Computed values

InAl2N3 [Cm] (+1.2% biaxial strain parallel to (010)) was studied in GGA-PBE, where its elastic strain energy equals 3.564 meV atom⁻¹ and its mean in-plane normal stress in the tension-positive convention equals 3.985 GPa.
Nb2WCrN4 [Amm2] (+1% biaxial strain in the (001) plane) was studied in PET-OMat-S (machine-learned potential), where its average volume per atom equals 10.4 Å^3/atom.